{"formula": "β-Si3N4(0001) with 6.0 OH and 6.0 NH per nm²", "case": "reaction O-H* + RuCpEt(CO)2 → O-RuEt(CO)2* + CpH (RuCpEt(CO)2 = dicarbonyl(cyclopentadienyl)(ethyl)ruthenium), 1.50 nm² cell", "xc": "HSE06-D3(BJ)//r2SCAN+rVV10", "remark": "r2SCAN+rVV10 missed its lab check on barriers; the slab has a lower form", "activation energy E_a referenced to the adsorbed state [eV]": 1.67, "E_TS − E(separated reactants) [eV]": 0.95}
{"formula": "AlN(0001) with every outermost Al atom capped, 75% by NH2 and 25% by NH3", "case": "reaction N-H* + MoCp2H2 → N-MoH2(C5H5)* + CpH (MoCp2H2 = bis(cyclopentadienyl)dihydridomolybdenum), supercell area of 1.00 nm²", "xc": "rev-vdW-DF2//r2SCAN+rVV10", "remark": "r2SCAN+rVV10 missed its lab check on barriers; the polar slab has an unscreened field", "activation energy E_a referenced to the adsorbed state [eV]": 3.09, "E_TS − E(separated reactants) [eV]": 2.49}
{"formula": "H-terminated Si0.5Ge0.5(001)-(2×1) at the in-plane lattice parameter of Si (−2.0% strain)", "case": "reaction H* + H* → H2(g) (recombinative desorption) at neighbouring atoms of two dimers in one row (Si-H and Ge-H), surface supercell of 2.36 nm²", "xc": "RPBE//r2SCAN+rVV10", "remark": "r2SCAN+rVV10 missed its lab check on barriers; one random arrangement of the alloy", "ΔE‡ [eV]": 1.71, "reverse barrier from the adsorbed products [eV]": -0.12, "effective energy barrier including the desorption step (largest climb from any state to any later state) [eV]": 1.83}
{"formula": "low-cristobalite SiO2(101) with 4.9 single silanol groups per square nanometre", "case": "reaction O-H* + AlEt3 → O-AlEt2* + C2H6 (first ligand exchange), surface supercell of 1.63 nm²", "xc": "HSE06-D3(BJ)//r2SCAN+rVV10", "remark": "r2SCAN+rVV10 missed its lab check on barriers", "E_a (relative to the adsorbed state) [eV]": 0.56, "saddle-point energy relative to the separated reactants [eV]": -0.80, "reverse barrier from the adsorbed products [eV]": 1.72}
{"formula": "Si(100)-(2×1), with one Cl on each dimer atom", "case": "reaction Si2H6 → SiH2(SiH3)* + H* (opening one of the surface's Si-Si bonds), 1.18 nm² cell", "xc": "HSE06-D3(BJ)//r2SCAN+rVV10", "remark": "r2SCAN+rVV10 missed its lab check on barriers; a higher saddle may lie on the way; a lower, reacted state exists", "activation energy E_a referenced to the adsorbed state [eV]": 2.08}
{"formula": "Al(111) whose terrace holds 0.9 Br atoms per nm²", "case": "etch step *AlBr + *Br → AlBr2(g) (the Al is an adatom, and takes Br from the terrace), cell area 1.10 nm²", "xc": "r2SCAN+rVV10", "remark": "not checked against measurements; the saddle may be that of another motion", "kinetic barrier [eV]": 0.05, "reverse barrier from the adsorbed products [eV]": 0.36}
{"formula": "pristine Cu(111)", "case": "reaction aniline → C6H6N* + H* (by C-H scission), supercell area of 0.88 nm²", "xc": "r2SCAN+rVV10", "remark": "this method missed its lab check on barriers", "activation energy E_a referenced to the adsorbed state [eV]": 1.50, "E_TS − E(separated reactants) [eV]": 0.32}
{"formula": "bare Mo(110)", "case": "reaction OctPO3H2 → C8H18O3P* + H* (by O-H scission; OctPO3H2 = octylphosphonic acid), 1.54 nm² cell", "xc": "r2SCAN+rVV10", "remark": "this method missed its lab check on barriers; crowded by its periodic images", "activation energy E_a referenced to the adsorbed state [eV]": 0.14, "E_TS − E(separated reactants) [eV]": -2.35}
{"formula": "H-covered 4H-SiC(0001)", "case": "reaction SiH3(g) + H* → SiH4(g) (abstraction by a radical) at a surface Si atom, surface supercell of 0.98 nm²", "xc": "HSE06-D3(BJ)//r2SCAN+rVV10 with a CCSD(T) cluster correction", "remark": "r2SCAN+rVV10 missed its lab check on barriers; a barrierless path may exist", "E_a (relative to the adsorbed state) [eV]": 0.38, "saddle-point energy relative to the separated reactants [eV]": 0.17, "reverse barrier from the adsorbed products [eV]": 0.31, "effective energy barrier including the desorption step (largest climb from any state to any later state) [eV]": 0.38}
{"formula": "amorphous Al2O3 with 7.2×10¹⁴ OH/cm²", "case": "reaction C5H9O2* + H2 → tBuCOOH + H* at a full inhibitor layer of pivalic acid (bound by tBuCOOH + OH* → C5H9O2* + H2O; 3.6 per nm²), supercell area of 1.11 nm²", "xc": "optB88-vdW//r2SCAN+rVV10", "remark": "r2SCAN+rVV10 missed its lab check on layers' densities and losses; a higher saddle may lie on the way; one patch of a glass that a learned potential made; the slab has a lower form", "activation energy E_a referenced to the adsorbed state [eV]": 1.38, "E_TS − E(separated reactants) [eV]": 1.31}
{"formula": "clean TiN (100) facet", "case": "reaction Mo(MeCp)(CO)2(NO) → O* + C8H7MoNO2* (Mo(MeCp)(CO)2(NO) = dicarbonyl(methylcyclopentadienyl)(nitrosyl)molybdenum) at a full inhibitor layer of acetylacetone (enol) (bound by Hacac → C5H7O2* + ½ H2; 3.4 per nm²), supercell area of 1.78 nm²", "xc": "r2SCAN+rVV10", "remark": "not checked against measurements; its electronic state is in doubt", "activation energy E_a referenced to the adsorbed state [eV]": 1.81}
{"formula": "hydroxylated hexagonal La2O3(0001), with 10.0 OH per nm²", "case": "etch step *La + *OH + HBr(g) → *La-Br + H2O(g) (HBr turning OH into H2O), cell area 1.20 nm²", "xc": "RPBE//r2SCAN+rVV10", "remark": "not checked against measurements; a higher saddle may lie on the way; a lower path may exist; the saddle covers only a later part of the step; the saddle may be that of another motion; the surface has many forms, and lower ones may exist; the surface is metastable, as it has a lower form", "E_a from the initial state of the path [eV]": 0.45, "transition-state energy vs. reactants at infinite separation [eV]": -1.13}
{"formula": "amorphous Ta2O5 with 4.7×10¹⁴ OH/cm²", "case": "reaction pyridine → C5H5N(H)* (in which the surface's O-H bond parts, with what it took from the surface in brackets), supercell area of 1.27 nm²", "xc": "HSE06-D3(BJ)//r2SCAN+rVV10", "remark": "r2SCAN+rVV10 missed its lab check on barriers; from a constrained structure, not a true saddle; one patch of a glass that a learned potential made; the slab has a lower form", "activation energy E_a referenced to the adsorbed state [eV]": 0.27, "E_TS − E(separated reactants) [eV]": -1.28}
{"formula": "bare Ru(0001)", "case": "reaction MeSH → SMe* + H* (by S-H scission; MeSH = methanethiol), 1.01 nm² cell", "xc": "rev-vdW-DF2//r2SCAN+rVV10", "remark": "r2SCAN+rVV10 missed its lab check on barriers", "activation energy E_a referenced to the adsorbed state [eV]": 0.18, "E_TS − E(separated reactants) [eV]": -1.39}
{"formula": "(100) surface of β-ZrF4", "case": "ligand transfer F* + BCl3 → Cl* + BFCl2, which hands Cl to a top Zr atom (originally bonded to 6 F; already with 2 Cl in place of as many F), cell area 1.54 nm²", "xc": "rev-vdW-DF2//r2SCAN+rVV10", "remark": "r2SCAN+rVV10 missed its lab check on barriers", "activation energy E_a, referenced to the adsorbed state [eV]": 0.84, "transition-state energy vs. reactants at infinite separation [eV]": 0.49, "reverse barrier from an intermediate [eV]": 0.15}
{"formula": "bare amorphous HfO2", "case": "etch step SOCl2(g) → Cl (on 1 Hf) + SOCl (on 1 Hf and 1 O) (SOCl2 breaking its S-Cl bond), 1.19 nm² cell", "xc": "rev-vdW-DF2//r2SCAN+rVV10", "remark": "not checked against measurements; one patch of a glass that a learned potential made", "activation energy E_a, referenced to the adsorbed state [eV]": 0.37, "transition-state energy vs. reactants at infinite separation [eV]": -0.86, "E_a,rev [eV]": 1.49}